Formula  Space group  System  Method  Remark  Increase in thermal resistivity at 300 K [m K/kW]
beta-silicon nitride  P6<sub>3</sub>/m  As replacing N (As<sub>N</sub>), direction-averaged, off-center As_N⁰ on 6h, n<sub>def</sub> = 1×10^20 cm^-3  HSE06 (partly with r2SCAN force constants) + T-matrix and Boltzmann transport  the same calculation in r2SCAN missed its lab check; may not be converged in the phonon mesh; this method makes the pure crystal's conductivity far too high  8.8